Computed values

crystal	symmetry	system	theory	remark	result
RuCp2 adsorbed on Ru(0001) precovered with 7.5 H per nm²	-	lateral cell area: 1.59 nm²	rev-vdW-DF2	-	Bader net charge Q_ads 0.09 e; adsorption-induced work function shift Δφ -1.32 eV; highest harmonic vibrational frequency of the adsorbate 3156 cm-1
quartz (silicon(IV) oxide)	P3221, No. 154	B_Si-P_Si pair, charge +1, spin 1/2, about C1 symmetry, nucleus: O with 2 Si at 1.61 to 1.62 Å, 4.47 Å from the atom with the most spin	PBEsol on HSE06 geometries	-	isotropic ¹⁷O HFCC -3.97 MHz; anisotropic part b of the ¹⁷O hyperfine interaction (A∥ = a_iso + 2b) -5.73 MHz; ¹⁷O quadrupole coupling constant -4.98 MHz; Voronoi spin population of the atom 0.035 electrons
tetragonal barium titanium oxide	-	W_Ti	r2SCAN	the perfect host is probably unstable at 0 K	Bader charge of the W atom in charge state +2 3.10 e
a shorted capacitor of tetragonal (P4mm) PbTiO3 (001) between Pd(001) electrodes	-	16 cation planes thick, ending in TiO2 below and PbO above, fcc Pd strained to fit the film, abrupt single-domain model, polarized toward the top interface, planes counted from the interface that the polarization points away from	r²SCAN+rVV10	not checked against measurements	layer-projected DOS at the Fermi energy, cation layer 7 1e-06 per eV per cation; layer-projected DOS at the Fermi energy, cation layer 8 2e-07 per eV per cation; layer-projected DOS at the Fermi energy, cation layer 9 2.1e-06 per eV per cation; layer-projected DOS at the Fermi energy, cation layer 10 1.4e-06 per eV per cation; layer-projected DOS at the Fermi energy, cation layer 11 4.8e-05 per eV per cation; layer-projected DOS at the Fermi energy, cation layer 12 4.5e-05 per eV per cation
displacement of 3 H2O from [Pb(H2O)6]²⁺(aq) by C2H4NO2⁻(aq) to form [Pb(C2H4NO2)(H2O)3]⁺(aq)	-	ligand, in any protonation state: glycinate	LC-ωPBE-D3(BJ)/SMD//B3LYP-D4 with no outer waters	the same calculation in ωB97M-V/SMD missed its lab check; the method's mean absolute error on like measurements is 8.8 log units	common logarithm of the equilibrium binding constant at 25 °C 14.1
wz-ZnO with Mg on 50% of all cation sites, ordered into alternate cation layers along c	-	stress-free Zn24Mg24O48 supercell, lowest-barrier unconstrained polarization reversal pathway found in 48 f.u.	r2SCAN	not checked against measurements; its saddle is one of uniform reversal	polarization reversal barrier 39.6 meV per formula unit
Si-H bond oxidation by HO2⁻ in water (Si cluster model Si(SiH3)3-H)	-	extra explicit H2O: 3, etchant: 1 mol/L, reaction type: multistep oxidation	r²SCAN-D4/SMD//B3LYP-D4	this method missed its lab check	G(reactant complex) − G(separated reactants) at 25 °C 21.3 kJ mol⁻¹; Gibbs free energy change at 25 °C from the separated reactants to transition state 1 (Si-O bond-forming step) 35.2 kJ mol⁻¹; Gibbs free energy change for forming the intermediate adduct from the separated reactants at 25 °C 24.1 kJ mol⁻¹; free energy of the second transition state (H–O bond forming, Si–H and O–O bonds breaking, hydrogen transfer) with respect to the isolated reactants at 25 °C 45.5 kJ mol⁻¹; relative free energy of the product complex (PC) at 25 °C, with the sum of the isolated reactants set to zero -405.9 kJ mol⁻¹
interstitial Cl in amorphous In-Ga-Zn oxide (In:Ga:Zn = 2:3:1)	-	at a site where it rests at charge -1 as a chloride ion, with Cl bonded to In at 2.54 Å, Ga at 2.56 Å, Fermi level at the conduction band minimum, against ½Cl2	DD-PBE0	a learned potential made the glass; not checked against measurements; one site in one model	E_form, charge state -1 -1.42 eV